Simulation summary

r²SCAN gives orthorhombic Mo5B6 (space group Cmmm) a volume of 10 Å³/atom.